Within PBEsol on HSE06 geometries, copper on a lattice site (Cu_C) in cubic diamond (C) (charge -2, spin 1/2, about Cs symmetry, nucleus: C with 4 C at 1.53 to 1.55 Å, 3.96 Å from the atom with the most spin, mean of 2 alike) is found to have a ¹³C isotropic hyperfine parameter a_iso of 24.6 MHz, an axial component b of the carbon-13 hyperfine tensor (A∥ = a + 2b) of 2.92 MHz and a N↑ − N↓ in the atom's Voronoi cell of 0.024 electrons.